Computed values

[r2SCAN with semicore states] amorphous InGaZnO_x (In/Ga/Zn molar ratio 3/1/1), O atom (bonded to 1 In, 1 Ga and 1 Zn at 1.82 to 2.21 Å), defect-free, quenched sample 7 (remark: such values missed their lab check; a learned potential made the glass): quadrupole coupling C_Q of ¹⁷O = -4.55 MHz